Ga2AsSb in Cm, #8, substitutional Cd on the Ga site (site 8 of 8), 1 in 24; SOGGA11; calculated highest occupied to lowest unoccupied eigenvalue gap: 0.000 eV
Zn3N2 in Ia-3; DFT-r2SCAN; calculated highest occupied to lowest unoccupied eigenvalue gap: 0.122 eV
MgHg3ZnTe5 in Cm, I substituting for Te (site 3 of 5), 1 in 15; DFT-PBEsol (remark: doubtful: it relaxed to a cell whose proportions differ from the given one's by over 8%); calculated highest occupied to lowest unoccupied eigenvalue gap: 0.000 eV
Sc3In3Al2N8 in P3m1, #156, substitutional Co on the Al site (site 2 of 2), 1 in 4; DFT-HSE06; calculated highest occupied to lowest unoccupied eigenvalue gap: 2.405 eV; cell spin magnetic moment: 4 μB; highest spin magnetic moment among all atomic sites: 2.926 μB